Calculated properties

Within HSE06, a neutral Nb vacancy defect (site 2 of 4) in orthorhombic Nb3As2P (#44) (36-atom supercell, elemental reference states) (remark: doubtful: it includes the strain energy of another functional's geometry) is found to have a ΔEf of 4.92 eV.

Within HSEsol, the (110) surface of ZrSnTe4 (Imma) (14.0 Å film) is found to have a computed energy band gap of 0.00 eV.

Within HSE06, a neutral Si vacancy defect (site 4 of 5) in monoclinic Si5C7 (#6) (Si-rich case, periodic cell with 24 atoms) (remark: doubtful: it includes the strain energy of another functional's geometry) is found to have a ΔEf of 3.21 eV.

Within HSE06, the (11-20) surface of rhombohedral CuBiS2 (#166) (4.2 Å thick) is found to have a computed energy band gap of 2.94 eV. In the lab, bulk CuBiS2 (Pnma) shows a band gap of 1.65 eV (approximate value).

Within r²SCAN+D3(BJ), a neutral Pt vacancy (site 2 of 2) in TaPt2S3Se3 (P3m1) (36-atom cell) is found to have an average outward movement of the atoms coordinating the defect site of -0.165 Å and a largest displacement magnitude among host-lattice atoms of 0.910 Å.

Within r²SCAN+SOC, a neutral Cd vacancy (site 2 of 4) in Cd2SSe (Cm) (32-atom cell, from the pure elements) (remark: doubtful: it includes the strain energy of another functional's geometry) is found to have a ΔEf of 4.25 eV.

Within EAM (force field), CuAl2-type Ta2Ni is found to have an elastic constant C44 of 56.11 GPa, a Poisson's ratio νH in the Hill approximation of 0.361, an aggregate compressional wave velocity VP of 3.921 km s⁻¹, a transverse wave speed cT in a polycrystalline solid of 1.830 km s⁻¹ and an elastic Debye temperature θD of 246.4 K.

A neutral N interstitial in tetragonal Ba2GaBi5 (#107) (32-atom supercell, elemental reference states) was studied in mBEEF (remark: doubtful: it includes the strain energy of another functional's geometry), where its ΔEf equals 1.03 eV.

rhombohedral cadmium cyanamide (#166) was studied in HSE06, where its computed maximum bandgap in the neighbourhood of the Fermi energy equals 3.648 eV and its computed gap between the highest occupied and lowest unoccupied levels equals 3.648 eV.

A P-on-O substitution (4-fold site) in orthorhombic perovskite YGaO3 (substitution level 1/24) was studied in PBEsol, where its total magnetization of the cell equals 1 Bohr magnetons and its highest spin moment of any atom equals 0.375 Bohr magnetons.

Within PBEsol, a Ti-on-Cu substitution in ilmenite-type CuVO3 (#148) (substitution level 1/8) is found to have a total magnetization of the cell of 3 Bohr magnetons and a highest spin moment of any atom of 0.459 Bohr magnetons.

Within r²SCAN+D3(BJ)-ATM, tetragonal ScCuOS (#129) is found to have a computed energy band gap of 1.88 eV.

The (11-20) surface of hexagonal Ta4C2SbAs (#187) (6.6 Å thick) was studied in PBEsol, where its WF equals 4.26 eV.

tetragonal Mg3CdSc6Ag2 (#107) was studied in MACE-MPA-0 (machine-learned potential), where its compression modulus equals 57 GPa.

A neutral Pb vacancy defect in orthorhombic Pb2CdTe3 (#71) (30 atoms/cell) was studied in HSE06, where its computed maximum bandgap in the neighbourhood of the Fermi energy equals 0.566 eV and its computed gap between the highest occupied and lowest unoccupied levels equals 0.000 eV.

Within vdW-DF2, the (100) surface of monoclinic V5Mo2 (#12) (13.4 Å thick) is found to have a WF of 4.17 eV.

The (10-10) surface of rhombohedral Mo3Co3Al2 (#155) (4.0 Å thick) was studied in SOGGA, where its near-Fermi-level density of states (DOS, window half-width ≈ 0.2 eV) equals 1.254 states/eV per atom.

A neutral Li-on-Mn antisite in LiCu3MnS4 (P-43m) (36-atom cell) was studied in PBEsol, where its total magnetization of the cell equals 6.011 Bohr magnetons and its highest spin moment of any atom equals 2.238 Bohr magnetons.

Within EAM (force field), the (11-20) surface of rhombohedral CoNiCu6 (#160) (6.2 Å thick) is found to have an E_surf of 1.83 J/m2.

The (110) surface of monoclinic Rb2Cd2SSe2 (#12) (4.1 Å thick) was studied in HSE06, where its E_surf equals 0.25 J/m2.

An Au-on-Hg substitution in tetragonal Cs2HgSnTe4 (#121) (substitution level 1/4) was studied in rMS-RPBEl, where its total magnetization of the cell equals 0.997 Bohr magnetons and its highest spin moment of any atom equals 0.171 Bohr magnetons.

Within LDA, the (11-20) surface of MgPbSnSe3 (P3m1) (6.2 Å film) (remark: doubtful: it includes the strain energy of another functional's geometry) is found to have an E_surf of 0.63 J/m2.

The (100) surface of Ca3Mg2In3 (Immm) (11.7 Å film) was studied in HSE06, where its computed energy band gap equals 0.00 eV.

The (001) surface of Zr2RhNi6 (C2/m) (6.0 Å film) was studied in SevenNet-l3i5 (machine-learned potential), where its E_surf equals 1.61 J/m2.